DFT results

At the SevenNet-l3i5 (machine-learned potential) level, RbMo3Se3 (P63/m, hexagonal) shows an enthalpy of formation of -0.74 eV atom⁻¹.

At the optB88-vdW level, La3IrPt (C2/m, monoclinic) (remark: doubtful: it includes the strain energy of another functional's geometry) shows an enthalpy of formation of -0.81 eV atom⁻¹.

According to PET-OMat-S (machine-learned potential), CuCdGaS3 (Cm, monoclinic) has an enthalpy of formation of -0.57 eV atom⁻¹.

At the r2SCAN meta-GGA level, Ba2CaRuO6 (Fm-3m, cubic) (remark: not the ground state) shows an enthalpy of formation of -2.43 eV atom⁻¹.